Simulation summary

ordered Hf0.5Zr0.5O2 (#7), tungsten–oxygen defect pair (W_Hf–O_i), polar orthorhombic phase, Hf and Zr in alternate (001) planes, charge -2, spin 1, about C1 symmetry, nucleus: W with 7 O at 1.98 to 2.28 Å, part of the defect and with the most spin; PBEsol on HSE06 geometries (remark: transition-metal guests' couplings missed their lab check; the orbital term is left out, and may be large; the isotropic part lacks core polarization); anisotropic ¹⁸³W hyperfine coupling constant b (A∥ = a + 2b) 8.57 MHz